DFT results

Within SevenNet-0 (machine-learned potential), ScTiCo8Au2 (P-4m2) is found to have an energy of mixing ΔE_mix (reference states: TiCo4Au and ScCo4Au, both in space group F-43m) of 1.117 meV atom⁻¹.